Calculated properties

Ge2 S3 Sn1 (space group P2_1/m, #11); TASK; calculated smallest direct gap 0.982 eV
ordered ZnSn0.5Ge0.5N2 (space group Pmn2_1, #31); DD-r2SCANH; calculated smallest direct gap 2.054 eV